Computed values

CdBr2 on PdS2 by r2SCAN+rVV10 → binding energy Eb 11.5 meV/Å², interlayer distance 3.35 Å, interface dipole potential step -0.0613 eV
InSe/WS2 heterobilayer by r2SCAN+rVV10 → binding energy Eb 14.4 meV/Å², interlayer distance 3.47 Å, interface dipole potential step 0.0228 eV
LaOI on Cu2WS4 by r2SCAN+rVV10 → binding energy Eb 10.4 meV/Å², interlayer distance 3.52 Å, interface dipole potential step -0.0604 eV
Mo0.5W0.5S2 on MgAl2S4 by r2SCAN+rVV10 → binding energy Eb 14.9 meV/Å², interlayer distance 3.39 Å, interface dipole potential step 0.111 eV
BiOCl/PtS2 heterobilayer by r2SCAN+rVV10 → binding energy Eb 12.8 meV/Å², interlayer distance 3.32 Å, interface dipole potential step -0.0879 eV
PbFI/HfSSe heterobilayer by r2SCAN+rVV10 → binding energy Eb 11.5 meV/Å², interlayer distance 3.60 Å, interface dipole potential step -0.142 eV
W0.75Mo0.25Se2/PtSe2 heterobilayer by r2SCAN+rVV10 → binding energy Eb 15.9 meV/Å², interlayer distance 3.49 Å, interface dipole potential step -0.0637 eV
PbO/GaSe heterobilayer by r2SCAN+rVV10 → binding energy Eb 10.5 meV/Å², interlayer distance 3.78 Å, interface dipole potential step -0.0563 eV
CH/Bi2Te3 heterobilayer by r2SCAN+rVV10 → binding energy Eb 12.6 meV/Å², interlayer distance 2.94 Å, interface dipole potential step -0.0934 eV
W0.25Mo0.75S2/BiTeBr heterobilayer by r2SCAN+rVV10 → binding energy Eb 12.8 meV/Å², interlayer distance 3.38 Å, interface dipole potential step 0.0315 eV
MgCl2 on phosphorene by r2SCAN+rVV10 → binding energy Eb 11.9 meV/Å², interlayer distance 3.48 Å, interface dipole potential step -0.132 eV
PtTeS/WSeTe heterobilayer by r2SCAN+rVV10 (remark: unreliable, as it has next to no gap) → binding energy Eb 17.7 meV/Å², interlayer distance 3.53 Å, interface dipole potential step 0.633 eV
CdBr2/MoSi2N4 heterobilayer by r2SCAN+rVV10 → binding energy Eb 14.5 meV/Å², interlayer distance 3.39 Å, interface dipole potential step 0.0230 eV
PdSe2 on WS2 by r2SCAN+rVV10 → binding energy Eb 15.7 meV/Å², interlayer distance 3.29 Å, interface dipole potential step -0.0231 eV
HfSe2 on Mo0.5W0.5Se2 by r2SCAN+rVV10 → binding energy Eb 15.7 meV/Å², interlayer distance 3.48 Å, interface dipole potential step 0.0556 eV
SnSe2 on BiOBr by r2SCAN+rVV10 → binding energy Eb 11.5 meV/Å², interlayer distance 3.48 Å, interface dipole potential step 0.0536 eV
GaGeTe/MgAl2Se4 heterobilayer by r2SCAN+rVV10 → binding energy Eb 11.8 meV/Å², interlayer distance 3.89 Å, interface dipole potential step 0.0179 eV
W0.75Mo0.25S2/PtSe2 heterobilayer by r2SCAN+rVV10 → binding energy Eb 15.9 meV/Å², interlayer distance 3.43 Å, interface dipole potential step 0.0223 eV
PtSSe/PtSTe heterobilayer by r2SCAN+rVV10 → binding energy Eb 14.8 meV/Å², interlayer distance 3.70 Å, interface dipole potential step 0.151 eV
AlOCl/WTe2 heterobilayer by r2SCAN+rVV10 → binding energy Eb 12.6 meV/Å², interlayer distance 3.68 Å, interface dipole potential step -0.119 eV
WS2 on In2Se3-oct by r2SCAN+rVV10 → binding energy Eb 15.5 meV/Å², interlayer distance 3.41 Å, interface dipole potential step -0.146 eV
PdS2/In2Se3-up heterobilayer by r2SCAN+rVV10 → binding energy Eb 14.2 meV/Å², interlayer distance 3.26 Å, interface dipole potential step -0.102 eV
MgBr2 on SnS2 by r2SCAN+rVV10 → binding energy Eb 10.3 meV/Å², interlayer distance 3.53 Å, interface dipole potential step -0.0715 eV
WS2/ZrSSe heterobilayer by r2SCAN+rVV10 → binding energy Eb 15.8 meV/Å², interlayer distance 3.36 Å, interface dipole potential step -0.0675 eV